DFT results

Q: What does DFT-r2SCAN give for a C substitutional on O (6-fold site) in Ba3O9SrTa2 (P-3m1, #164) (11.1% C substitution)?
A: The net spin moment of the cell is 2 μB.

Q: What does BLYP give for Co2GeMn (Fm-3m, #225)?
A: The density of states within about 0.4 eV of the Fermi level is 0.388 states/eV per atom, the spin polarisation near the Fermi level is 64.63 % and the largest spin moment on one atom is 3.004 μB.
In the lab, it shows an ordered moment of 3.6 μB (L21, for Mn).

Q: What does r²SCAN-L give for a Mg substitutional on Ni in normal spinel nickel(II) aluminate (on 1 of 4 sublattice sites)?
A: The density of states within about 0.4 eV of the Fermi level is 0.173 states/eV per atom, the spin polarisation near the Fermi level is -100 %, the net spin moment of the cell is 6 μB and the largest spin moment on one atom is 1.662 μB.

Q: What does HISS give for an Au substitutional on Rh in cubic Laves phase LaRh2 (on 1 of 16 sublattice sites) (remark: doubtful: the average over energy may be far from the value at the Fermi level itself, and can even change the other way)?
A: The density of states within about 0.4 eV of the Fermi level is 0.413 states/eV per atom.

Q: What does DFT-r2SCAN give for a two-dimensional crystal of PS3Zn?
A: The electron affinity is 3.23 eV.

Task: estimate the r²SCAN+D3(BJ) result for MoReS8VW (Cm, #8).
Answer: density 6.098 g/cm³, mean distance to the nearest neighbour 2.371 Å, lattice constant a 25.22 Å, lattice constant b 3.140 Å, lattice constant c 5.449 Å and β of the conventional cell 102.5 °

Q: What does DFT-r2SCAN give for a sheet of RhPoBr?
A: The electron affinity is 4.00 eV.

Q: What does r²SCAN+D3(BJ)-ATM give for a neutral Ga vacancy defect in B2Ga2O7Sr (Cmcm, #63) (48-atom supercell, referenced to the pure elements)?
A: The formation energy is 10.41 eV.